Simulation summary

Compound & Space group & System & Theory & Remark & Result \\
\hline
TiP & P63/mmc & - & RPBE//rev-vdW-DF2 & not checked against measurements & ΔfH at T = 298 K, harmonic, referenced to Ti(s) + black P -1.183 eV/atom \\
gaseous Mo(CO)2(N2)⁺ & - & quartet, cation of: dicarbonyl(dinitrogen)molybdenum & r²SCAN-D4//ωB97X-D3(BJ) & a ground state's spin is unsure & electronic energy of the doublet relative to the quartet -0.04 eV \\
aqueous [TiO(C4H2O4)(H2O)3] complex & - & octahedral, singlet, ligand bound by 2 carboxyl O; ligand, in any protonation state: maleate & B3LYP-D4/C-PCM with 12 explicit outer waters & - & avg. d(Ti–O_carboxyl) 1.978 angstrom; d_avg(Ti=O) 1.641 angstrom; average Ti–OH₂ bond length 2.253 angstrom; number of H-bonds donated to outer-shell waters 6; hydrogen-bond number NHB (donor: outer waters, acceptor: solute) 6 \\
the gas-phase reaction SiCl(CH3)3 + Si(NH2)(OSiH3)3 → Si(CH3)3(NH2) + SiCl(OSiH3)3 & - & second reactant: a molecular model of an amino group on oxide; surface modeled: silicon oxynitride & ωB97X-D3(BJ) & - & d(Si-Cl) for the reacting bond of reactant 1 2.08 angstrom; Mayer bond order of the first reactant's reacting silicon–chlorine bond 1.09; Hirshfeld stockholder charge of the first reactant's silicon atom 0.39 e; bond distance d(Si–N) (reactant 2, reacting bond) 1.70 angstrom; Mayer bond index for the Si-N bond that reacts in the second reactant 1.31; q_Hirshfeld(Si) at the reaction site in reactant 2 0.58 e \\
alpha-quartz SiO2 & - & As_Si–F_O center, charge -1, spin 1/2, about C1 symmetry, nucleus: Si with 4 O at 1.60 to 1.63 Å, 3.0 Å from the atom with the most spin & r²SCAN on HSE06 geometries & this charge is never the stable one; the isotropic part lacks core polarization & isotropic part of the ²⁹Si hyperfine tensor -11.1 MHz; A_dip(²⁹Si) (A∥ = A_iso + 2A_dip) -1.04 MHz \\
bond scission in adsorbed SiBrCl2 yielding SiCl2* + Br* on the Si/Ti-terminated (131) plane of the C54 polymorph of TiSi2 (Miller indices for a < b < c) & - & - & r²SCAN+rVV10//rev-vdW-DF2 & not checked against measurements & surface reaction energy ΔE, each adsorbate in its own cell -1.31 eV \\
Si(100)-(2×1) slab fully H-capped at the dimers, one H per dimer atom & - & etch step (*Si)2SiF2 + HF(g) + NH3(g) → (*Si)SiF3 + *SiH + NH3(g) (HF breaking the Si-Si back bond, with NH3 as the proton's relay; once the site has reacted with 1 HF), A = 1.18 nm² per surface cell & HSE06-D3(BJ)//r²SCAN+rVV10 & not checked against measurements & initial-state coadsorption energy E_coads for both molecules (negative values indicate binding) -0.90 eV; net reaction energy including product desorption, relative to the separated reactants -1.06 eV; reaction energy before product desorption, relative to the separated reactants -1.28 eV; product desorption energy 0.22 eV \\
a single Cu adatom on Cu(111) with Zn in a quarter of its top layer & - & - & DFT-PBEsol & not checked against measurements; the added element's arrangement is assumed & lowest hopping diffusion barrier 0.211 eV \\
single H adatom on a freestanding 1T-HfSe2 monolayer & - & - & r²SCAN+rVV10 with spin–orbit coupling & the same atoms are lower as another defect; such values missed their lab check & transition level (+1/-1) above Ev 0.62 eV; transition level (+1/-1) below Ec 0.16 eV; vacuum-referenced (+1/-1) charge transition level -5.09 eV \\
amorphous oxide with a metal composition of In:Ga:Zn = 5:1:3 & - & O atom (bonded to 3 In; 2.77 Å from the defect) at an O vacancy holding one H (charge +1; as H on metal; the missing O was bonded to 1 Ga and 2 Zn; nearest metals Ga at 1.9 Å, Zn at 2.0 Å, Zn at 2.3 Å, In at 3.0 Å and Ga at 3.4 Å) & DFT (r2SCAN) & not checked against measurements; a learned potential made the glass; without the cell's charged background, about 0.2 eV higher per unit of positive charge; with the core hole its sign may differ & initial-state O 1s core-level binding energy shift relative to the O average in the defect-free film 0.05 eV; O 1s binding energy shift in the initial-state approximation, relative to the same atom without the defect 0.20 eV \\
pair of neutral H and Zn atoms in vacuum & - & lowest-energy electronic state found & scalar-relativistic r²SCAN & - & E(next) − E(lowest) for the electron configurations found at R = 0.25 Å 0.40 eV; E(next) − E(lowest) for the electron configurations found at R = 0.3 Å 0.44 eV; E(next) − E(lowest) for the electron configurations found at R = 0.35 Å 0.48 eV; E(next) − E(lowest) for the electron configurations found at R = 0.4 Å 0.53 eV; E(next) − E(lowest) for the electron configurations found at R = 0.45 Å 0.60 eV; E(next) − E(lowest) for the electron configurations found at R = 0.5 Å 0.70 eV \\
am-InGaZnO4 & - & H that isn't a hydroxyl's at interstitial H (charge 0; with a neutral H atom or a hole on O) & HSE06 on r²SCAN geometries & a learned potential made the glass; such forms are almost never the stable ones; some sites aren't minima in HSE06; most sites ionize in HSE06 & ⟨a_iso(¹H)⟩ over 17 sites 952 MHz; lowest of 17 site values of the isotropic ¹H hyperfine parameter 597 MHz; highest isotropic hyperfine constant a_iso of ¹H across 17 sites 1172 MHz; site-to-site variation in the isotropic ¹H hyperfine coupling (1σ, 17 sites) 190 MHz; isotropic ¹H hyperfine coupling (mean over the 4 sites where it's bonded to 1 In and 1 Zn) 764 MHz; isotropic ¹H hyperfine coupling (mean over the 9 sites where it's bonded to 1 Zn) 1096 MHz \\
surface reaction cyclo[CH(SiH2)CHCHCHCH]* → cyclo[CH(SiH)CHCHCHCH]* + H* over the Si-terminated (111) plane of NiSi2 & - & - & rev-vdW-DF2 & this method missed its lab check; the saddle has no imaginary mode on a rigid slab; the barrier may be too low, as DFT didn't follow the whole path & activation energy (Ea) relative to the adsorbed reactant state 0.91 eV \\
Mo in place of one Zr atom 4.3 Å below the Si-terminated ZrSi2(021) surface & - & axes c < a < b & r²SCAN+rVV10 on rescaled rev-vdW-DF2 geometries & the same calculation in rev-vdW-DF2 missed its lab check on pure metals & reaction energy ΔE for host + Mo(s) → Mo-substituted host + Zr(s) 1.98 eV; segregation energy ΔE_seg referenced to a like site 4.6 Å beneath the surface (negative values favour this site) -0.02 eV \\
(Ba, Ta) co-doped anatase TiO2 (1 Ba_Ti + 2 Ta_Ti in 16 f.u.) & - & minimum-energy configuration among those examined, symmetry P1, at zero applied stress, ideal anatase axes ordered a ≤ b & DFT (LDA) & not checked against measurements; includes local shifts around the defects & mean Ti polar displacement along the a axis 0.016 angstrom; mean Ti polar displacement along the b axis 0.015 angstrom; average Ti polar off-centering along c 0.005 angstrom \\
Al(CH3CH(CH2)CH3)(iPr-amd) adsorbed on Al-terminated θ-CuAl2(001) & - & iPr-amd: N,N'-diisopropylacetamidinate & rev-vdW-DF2 & - & longest carbon-nitrogen bond length in the adsorbate 1.56 angstrom \\
elementary step Al(CH3)2F* + * → Al(CH3)F* + CH3* on Ru(0001) & - & - & harmonic transition-state theory on optB88-vdW//rev-vdW-DF2 & the same calculation in rev-vdW-DF2 missed its lab check on barriers; no saddle, as the path falls straight to the products; a reactant or product has no intact minimum & log₁₀(k_−1/s⁻¹), reverse step, per site with θ = 1 for each reacting adsorbate, T = 300 °C 10.3 \\
Cu2O(100) with 5.6 bridging OH per nm² (a model of copper's native oxide), carrying the product of O-H* + Ru(PhEt)(Et-chd) → O-Ru(PhEt)(Et-chd·H)* & - & reaction Ru(PhEt)(Et-chd·H)* + H2 → Ru(Et-chd·H)(H2)* + PhEt, 1.43 nm² cell & r²SCAN+rVV10 & not checked against measurements & energy of the separated products relative to the separated reactants 0.77 eV \\
zinc-blende ZnS & F-43m & diffusion of interstitial oxygen, path: the lowest for long-range travel, charge -2 & DFT-PBEsol & not checked against measurements & lowest principal component of the activation elastic dipole tensor, transition state minus the orientation average of the ground state (positive if the crystal expands) -10.0 eV; intermediate principal component of the activation elastic dipole, saddle point minus orientation-averaged ground state (positive if it expands the crystal) -7.3 eV; largest principal value of the saddle-point elastic dipole tensor relative to the orientationally averaged ground-state dipole tensor (positive for lattice expansion) 4.3 eV \\
gas-phase electron-impact dissociative ionization MoBr(CO)3 + e⁻ → Br⁺ + Mo(CO)3 + 2e⁻ & - & - & r²SCAN-D4//ωB97X-D3(BJ) & not checked against measurements & thermochemical reaction threshold ΔE(0 K) 14.93 eV \\
SiGe (F-43m) with Bi replacing 3.12% of the Si atoms (7.3×10²⁰ cm⁻³) & - & periodically doped ordered alloy, neutral impurities, r2SCAN cell parameters from before doping, excluding SOC & HSE06 on r²SCAN geometries & not checked against measurements & free-electron-to-donor ratio n/ND 1; calculated EC − EV of the undoped host 1.091 eV \\
non-crystalline Si3N4 with 4.3 surface NH2 and 4.3 surface NH per square nanometer & - & reaction N-H* + SiH3(NSi2H6) → N-SiH2(NSi2H6)* + H2, slab cell with a surface area of 1.16 nm² & ωB97M-V//r²SCAN+rVV10 & r2SCAN+rVV10 missed its lab check on barriers; a lower path may exist; an unconfirmed saddle; its edge-sharing tetrahedra may be unusually reactive; one patch of a glass that a learned potential made; the slab has a lower form & ΔE‡ (from the adsorbed state) 1.23 eV; apparent activation energy relative to the separated reactants 0.45 eV \\
the reaction Al(CH3CH(CH2)CH3)3* → Al(CH3CH(CH2)CH3)2* + CH3CH(CH2)CH3* on Al-terminated Al3Ta(110) & - & - & rev-vdW-DF2 & this method puts whole depositions too far uphill & surface reaction energy ΔE, each adsorbate in its own cell -0.28 eV \\
amorphous oxide with a metal composition of In:Ga:Zn = 10:1:1 & - & In atom (bonded to 5 O; to 6 O without the defect; 3.17 Å from the defect) at an O vacancy (charge +2; the missing O was bonded to 3 In; nearest metals In at 2.3 Å, In at 2.3 Å, In at 2.5 Å, In at 3.1 Å and In at 3.2 Å) & LAK on r²SCAN geometries & such values missed their lab check, which had only other elements; a learned potential made the glass & C_Q(¹¹⁵In) 183 MHz \\